| Formula | Space group | System | Functional | Theoretical direct gap E$_g$,dir [eV] |
|---|---|---|---|---|
| cesium gold chloride Cs$_2$AuCl | R3m | - | WC | 3.114 |
| SbInS3 | P21/m | - | HSE03 | 1.795 |
| 2H-CuAlO$_2$ | P6$_3$/mmc | - | r²SCANh | 3.691 |
| yttrium aluminum antimonide Y$_5$AlSb$_6$ | R3 | on the lattice of In5AlSb6 | r²SCAN-L | 1.234 |